Simulation summary

Compound	Space group	Method	Remark	E_mix (ref. In2Al8P5Sb5 and In2Al8P5As5, both Cm) [meV per atom]
monoclinic ordered In0.2Al0.8P0.5Sb0.1As0.4	Cm	rSCAN	doubtful: it includes the strain energy of another functional's geometry	6.411